Ca₂PrAs₂Br [P-3m1, No. 164], temperature: 300, mass of: Br, mass: 20.0 by Boltzmann equation in r2SCAN+rVV10, with Br's mass set to 20 -> mean lattice thermal conductivity at 300 K by the Boltzmann equation in r2SCAN, with one element's mass changed 3.24 W/(m K), lattice thermal conductivity in its best direction at 300 K by the Boltzmann equation in r2SCAN, with one element's mass changed 4.02 W/(m K), lattice thermal conductivity in its worst direction at 300 K by the Boltzmann equation in r2SCAN, with one element's mass changed 1.70 W/(m K), ratio of the best direction's lattice thermal conductivity to the worst's at 300 K by the Boltzmann equation in r2SCAN, with one element's mass changed 2.37, mean lattice thermal conductivity with one isotope of each element at 300 K by the Boltzmann equation in r2SCAN, with one element's mass changed 3.26 W/(m K), mean width of the phonons, as a share of their frequency, at 300 K by the Boltzmann equation in r2SCAN, with one element's mass changed 1.62 %
rubidium hydride (RbH) [P6₃/mmc, No. 194], temperature: 300, mass of: H, mass: 4.0 by Boltzmann equation in r2SCAN, with H's mass set to 4 -> mean lattice thermal conductivity at 300 K by the Boltzmann equation in r2SCAN, with one element's mass changed 2.55 W/(m K), lattice thermal conductivity in its best direction at 300 K by the Boltzmann equation in r2SCAN, with one element's mass changed 2.71 W/(m K), lattice thermal conductivity in its worst direction at 300 K by the Boltzmann equation in r2SCAN, with one element's mass changed 2.47 W/(m K), ratio of the best direction's lattice thermal conductivity to the worst's at 300 K by the Boltzmann equation in r2SCAN, with one element's mass changed 1.10, mean lattice thermal conductivity with one isotope of each element at 300 K by the Boltzmann equation in r2SCAN, with one element's mass changed 2.58 W/(m K), mean width of the phonons, as a share of their frequency, at 300 K by the Boltzmann equation in r2SCAN, with one element's mass changed 7.71 %
Pb₃Ge₁₀Te₁₀S₃ [R3, No. 146], temperature: 300, mass of: Pb, mass: 72.6 by Boltzmann equation in r2SCAN+rVV10, with Pb's mass set to 72.6 -> mean lattice thermal conductivity at 300 K by the Boltzmann equation in r2SCAN, with one element's mass changed 1.07 W/(m K), lattice thermal conductivity in its best direction at 300 K by the Boltzmann equation in r2SCAN, with one element's mass changed 1.23 W/(m K), lattice thermal conductivity in its worst direction at 300 K by the Boltzmann equation in r2SCAN, with one element's mass changed 0.74 W/(m K), ratio of the best direction's lattice thermal conductivity to the worst's at 300 K by the Boltzmann equation in r2SCAN, with one element's mass changed 1.67, mean lattice thermal conductivity with one isotope of each element at 300 K by the Boltzmann equation in r2SCAN, with one element's mass changed 1.07 W/(m K), mean width of the phonons, as a share of their frequency, at 300 K by the Boltzmann equation in r2SCAN, with one element's mass changed 2.76 %
ZnHfN₂ (zinc hafnium nitride) [P3m1, No. 156], temperature: 300, mass of: Hf, mass: 72.6 by Boltzmann equation in r2SCAN, with Hf's mass set to 72.6 -> mean lattice thermal conductivity at 300 K by the Boltzmann equation in r2SCAN, with one element's mass changed 8.82 W/(m K), lattice thermal conductivity in its best direction at 300 K by the Boltzmann equation in r2SCAN, with one element's mass changed 9.40 W/(m K), lattice thermal conductivity in its worst direction at 300 K by the Boltzmann equation in r2SCAN, with one element's mass changed 7.67 W/(m K), ratio of the best direction's lattice thermal conductivity to the worst's at 300 K by the Boltzmann equation in r2SCAN, with one element's mass changed 1.22, mean lattice thermal conductivity with one isotope of each element at 300 K by the Boltzmann equation in r2SCAN, with one element's mass changed 8.95 W/(m K), mean width of the phonons, as a share of their frequency, at 300 K by the Boltzmann equation in r2SCAN, with one element's mass changed 3.35 %
YCuTe₂ (yttrium copper telluride) [P3m1, No. 156], temperature: 300, mass of: Cu, mass: 107.9 by Boltzmann equation in r2SCAN, with Cu's mass set to 107.9 -> mean lattice thermal conductivity at 300 K by the Boltzmann equation in r2SCAN, with one element's mass changed 2.88 W/(m K), lattice thermal conductivity in its best direction at 300 K by the Boltzmann equation in r2SCAN, with one element's mass changed 3.12 W/(m K), lattice thermal conductivity in its worst direction at 300 K by the Boltzmann equation in r2SCAN, with one element's mass changed 2.42 W/(m K), ratio of the best direction's lattice thermal conductivity to the worst's at 300 K by the Boltzmann equation in r2SCAN, with one element's mass changed 1.29, mean lattice thermal conductivity with one isotope of each element at 300 K by the Boltzmann equation in r2SCAN, with one element's mass changed 2.90 W/(m K), mean width of the phonons, as a share of their frequency, at 300 K by the Boltzmann equation in r2SCAN, with one element's mass changed 2.91 %
zinc-blende beryllium selenide, temperature: 300, mass of: Be, mass: 24.3 by Boltzmann equation in r2SCAN+rVV10, with Be's mass set to 24.3 -> mean lattice thermal conductivity at 300 K by the Boltzmann equation in r2SCAN, with one element's mass changed 67.40 W/(m K), lattice thermal conductivity in its best direction at 300 K by the Boltzmann equation in r2SCAN, with one element's mass changed 67.40 W/(m K), lattice thermal conductivity in its worst direction at 300 K by the Boltzmann equation in r2SCAN, with one element's mass changed 67.40 W/(m K), ratio of the best direction's lattice thermal conductivity to the worst's at 300 K by the Boltzmann equation in r2SCAN, with one element's mass changed 1.00, mean lattice thermal conductivity with one isotope of each element at 300 K by the Boltzmann equation in r2SCAN, with one element's mass changed 79.26 W/(m K), mean width of the phonons, as a share of their frequency, at 300 K by the Boltzmann equation in r2SCAN, with one element's mass changed 0.35 %
zinc metaborate (ZnB₂O₄) [I-4, No. 82], temperature: 300, mass of: Zn, mass: 10.8 by Boltzmann equation in r2SCAN, with Zn's mass set to 10.8 -> mean lattice thermal conductivity at 300 K by the Boltzmann equation in r2SCAN, with one element's mass changed 56.25 W/(m K), lattice thermal conductivity in its best direction at 300 K by the Boltzmann equation in r2SCAN, with one element's mass changed 56.44 W/(m K), lattice thermal conductivity in its worst direction at 300 K by the Boltzmann equation in r2SCAN, with one element's mass changed 55.86 W/(m K), ratio of the best direction's lattice thermal conductivity to the worst's at 300 K by the Boltzmann equation in r2SCAN, with one element's mass changed 1.01, mean lattice thermal conductivity with one isotope of each element at 300 K by the Boltzmann equation in r2SCAN, with one element's mass changed 57.30 W/(m K), mean width of the phonons, as a share of their frequency, at 300 K by the Boltzmann equation in r2SCAN, with one element's mass changed 0.58 %
aluminum nitride (AlN), temperature: 300, grain: 20, mass of: Al, mass: 63.2 by Boltzmann equation in r2SCAN+rVV10, with Al's mass set to 63.2 -> mean lattice thermal conductivity at 300 K by the Boltzmann equation in r2SCAN, with one element's mass changed 301.89 W/(m K), lattice thermal conductivity in its best direction at 300 K by the Boltzmann equation in r2SCAN, with one element's mass changed 310.77 W/(m K), lattice thermal conductivity in its worst direction at 300 K by the Boltzmann equation in r2SCAN, with one element's mass changed 284.15 W/(m K), ratio of the best direction's lattice thermal conductivity to the worst's at 300 K by the Boltzmann equation in r2SCAN, with one element's mass changed 1.09, mean lattice thermal conductivity with one isotope of each element at 300 K by the Boltzmann equation in r2SCAN, with one element's mass changed 302.16 W/(m K), mean width of the phonons, as a share of their frequency, at 300 K by the Boltzmann equation in r2SCAN, with one element's mass changed 0.27 %